Computed values

When the (0 1 0) surface plane of CaMn2Bi2 (#11) (4.0 Å film) is calculated with SevenNet-l3i5 (machine-learned potential) (remark: not the ground state), the surface energy is 0.50 J/m².
When Rb2CaZn2Se4 (#12) is calculated with r2SCAN meta-GGA, the shear modulus (Hill average) is 17.33 GPa, the Young's modulus (Hill average) is 43.15 GPa, the Poisson's ratio (Hill average) is 0.245, the longitudinal speed of sound in a polycrystal is 3.451 km/s, the transverse speed of sound in a polycrystal is 2.006 km/s and the elastic Debye temperature is 217.8 K.
When Hf on the Y site (Hf_Y) in Mg3Y3CuSi2 (#189) (1 in 9) is calculated with r2SCAN meta-GGA, the lattice constant a is 7.138 Å, the lattice constant c is 4.242 Å, the mean distance from the doped site to its 15 nearest neighbours is 3.269 Å and the change in volume per atom is -2.156 %.
We ran DFT (PBEsol) on Fe substituting for Pt in PtNiAl2 (I-4m2) (1 in 9) and found that its density of states within about 0.4 eV of the Fermi level is 0.342 states/eV per atom, its spin polarisation near the Fermi level is -19.51 %, its net spin moment of the cell is 1.951 μB and its largest spin moment on one atom is 1.810 μB.
We ran r2SCAN+rVV10 on the (10-10) surface plane of MgRh2 (#194) (4.4 Å film) and found that its density of states within about 0.2 eV of the Fermi level is 0.889 states/eV per atom.
We ran HSE06 hybrid DFT on the (1 1 0) surface plane of Sc3BC3 (#123) (4.7 Å film) (remark: doubtful: it includes the strain energy of another functional's geometry) and found that its surface energy is 1.20 J/m².
When the (1 1 0) surface plane of HfPdCuIn (#216) (13.6 Å film) is calculated with WC, the work function is 4.32 eV.
When Sr3RhC3P2N (Pm) is calculated with r2SCAN+rVV10, the formation energy is -0.45 eV per atom.
We ran DFT (PBEsol) on Sb substituting for Zn in Cu2ZnSiSe4 (Pmn21) (1 in 4) (remark: doubtful: the moment doesn't fit the electron count, so bands are partly filled on this k-mesh) and found that its net spin moment of the cell is 0.556 μB and its largest spin moment on one atom is 0.147 μB.
We ran DFT (PBEsol) on In4GaP2As3 (#5) and found that its calculated gap between filled and empty levels is 0.116 eV.
When SrGa2Al6 (#123) is calculated with WC, the density of states within about 0.4 eV of the Fermi level is 0.413 states/eV per atom.
We ran HSE06+D3 on BiInSb2Se6 (#8) and found that its calculated band gap is 1.05 eV.
When Fe6CoPt2Ni (#99) is calculated with r2SCAN+rVV10, the calculated band gap is 0.00 eV.
When a neutral Si antisite on the Nb site (Si_Nb) in NbNiSi2 (#129) (32-atom cell) is calculated with DFT (PBEsol) (remark: doubtful), the net spin moment of the cell is 1.016 μB.
When CuAg3Ga2Al2Te8 (#5) is calculated with GAM (remark: doubtful: it includes the strain energy of another functional's geometry), the energy of mixing from Cu2GaAlTe4 and Ag2GaAlTe4 in the I-42m structure is 7.946 meV/atom.
We ran DFT (PBEsol) on a neutral Ge vacancy (site 3 of 3) in Sn2Ge3Si7 (Pm) (24-atom cell, from the pure elements) (remark: doubtful) and found that its formation energy is 2.09 eV.
We ran optPBE-vdW on a (001)-oriented slab of Sc5Bi4Se (about 15 Å thick (on the ordered crystal's own axes), with In for the outermost Bi) and found that its work function is 4.60 eV.
When Pt on the Ge site (Pt_Ge) in full-Heusler FeCo2Ge (25% Pt) is calculated with r2SCAN meta-GGA, the density of states within about 0.4 eV of the Fermi level is 0.458 states/eV per atom, the spin polarisation near the Fermi level is -27.09 %, the net spin moment of the cell is 24.09 μB and the largest spin moment on one atom is 3.134 μB.
When the (11-20) surface plane of BaGa (#194) (11.2 Å film) is calculated with r2SCAN meta-GGA, the work function is 2.65 eV.
We ran SOGGA on the (10-10) surface plane of Y3NiGa3Sn2 (#189) (12.4 Å film) (remark: doubtful: it includes the strain energy of another functional's geometry) and found that its surface energy is 1.03 J/m².
We ran r2SCAN meta-GGA on a neutral Ta antisite on the Mg site (Ta_Mg) in Mg3TiTa3N8 (#166) (30-atom cell, from the pure elements) and found that its formation energy is -0.38 eV.
We ran HSE06 hybrid DFT on ZrNH (#216) and found that its lattice constant a is 4.986 Å, its density is 5.691 g/cm³, its mean distance to the nearest neighbour is 2.159 Å and its shortest distance between two atoms is 2.159 Å.
When HfTaNb4N6 (#187) is calculated with DFT (PBEsol), the bulk modulus is 333 GPa.
When Hg on the Ga site (Hg_Ga) in Ir7Ga (#225) (1 in 4) is calculated with DFT-LDA (remark: doubtful), the density of states within about 0.4 eV of the Fermi level is 0.806 states/eV per atom.
When the (0 1 0) surface plane of NiV2O6 (#38) (10.7 Å film) is calculated with HSE06 hybrid DFT, the surface energy is 0.47 J/m².
We ran MACE-MPA-0 (machine-learned potential) on Fe2Pt2Pd5 (#12) and found that its lowest optical phonon at the zone centre (negative if imaginary) is 73.44 cm⁻¹.
We ran r2SCAN+rVV10 on Rh8Ni (#139) and found that its formation energy is 0.04 eV per atom.
When Sn on the Al site (Sn_Al) (site 2 of 2) in Ga2Al3N5 (#44) (1 in 15) is calculated with BEEF-vdW (remark: doubtful: it includes the strain energy of another functional's geometry), the substitution energy is 5.30 eV.
We ran HSE06 hybrid DFT on a neutral Cu vacancy (V_Cu) (site 4 of 5) in ScZrCu10 (#47) (24-atom cell, from the pure elements) (remark: doubtful: it includes the strain energy of another functional's geometry) and found that its formation energy is 1.08 eV.
When Li8SnGeO8 (#38) is calculated with DFT-LDA (remark: doubtful: it includes the strain energy of another functional's geometry), the formation energy is -2.15 eV per atom.
We ran DFT (PBEsol) on the (1 1 0) surface plane of TiCoAgAl (#99) (16.1 Å film) and found that its surface energy is 1.62 J/m².
We ran DFT (PBEsol) on V5CrPd2 (#115) and found that its energy of mixing from Cr3Pd and V3Pd in the Pm-3n structure is -3.228 meV/atom, its Poisson's ratio (Hill average) is 0.315, its longitudinal speed of sound in a polycrystal is 6.220 km/s, its transverse speed of sound in a polycrystal is 3.232 km/s and its elastic Debye temperature is 455.2 K.